Calculated properties

crystal  symmetry  theory  incompressibility [GPa]
orthorhombic Tb3InS6 (terbium indium sulfide)  Pnnm  DFT (r2SCAN)  87
La4Cu2N  C2/m  DFT (r2SCAN)  52